Simulation summary

TlCePdSe₃ (#11)
functional: r2SCAN+rVV10
number of electrons in occupied 4d states per Pd atom: 9.1
palladium 4d band centre (filled states only, Fermi level at zero): -2.73 eV
number of electrons in occupied 4p states per Se atom: 4.4
selenium 4p band centre (filled states only, Fermi level at zero): -2.70 eV

La₇OsCl₁₂ (#148)
functional: r2SCAN+rVV10
number of electrons in occupied 5d states per La atom: 1.7
occupied La 5d band center relative to the valence band maximum: -3.60 eV
number of electrons in occupied 4f states per La atom: 0.2
occupied La 4f band center relative to the valence band maximum: -3.24 eV
number of electrons in occupied 5d states per Os atom: 6.8
occupied Os 5d band center relative to the valence band maximum: -2.56 eV

FeP3O9 (P212121)
functional: r2SCAN+U
number of electrons in occupied 3d states per Fe atom: 5.6
occupied Fe 3d band center relative to the valence band maximum: -5.48 eV
number of electrons in occupied 3p states per P atom: 1.1
occupied P 3p band center relative to the valence band maximum: -5.66 eV
number of electrons in occupied 2p states per O atom: 5.0
occupied O 2p band center relative to the valence band maximum: -2.85 eV

Ra₂PuSnO₆ (#225)
functional: r2SCAN+U
number of electrons in occupied 6d states per Pu atom: 1.7
occupied Pu 6d band center relative to the valence band maximum: -3.55 eV
number of electrons in occupied 5f states per Pu atom: 4.8
occupied Pu 5f band center relative to the valence band maximum: -1.34 eV
number of electrons in occupied 5s states per Sn atom: 0.7
occupied Sn 5s band center relative to the valence band maximum: -6.73 eV